Computed values

orthorhombic Sr₂IrCuN₂ in Pmmm, no. 47 / GGA-PBEsol / volume: 17.5 Å³ per atom
Y3PdAg2 in P4/mmm / PBEsol+DMFT / largest lasting moment of a d shell in the paramagnet: 0.011 μB / largest instantaneous moment of a d shell: 0.744 μB / mass enhancement of the quasiparticles: 1.002